interstitial Zn near a-SiO₂ on a-InGaZnO₄, model 2, 0.0 Å into the amorphous InGaZnO4 from interface 1, bonded to 4 O at charge +2; HISS (remark: one site in one model; shallow levels aren't counted; includes a wider rearrangement of the stack; the defect moves or rebonds away from this site); stable charge state q for any E_F in the a-InGaZnO₄ gap: 2 e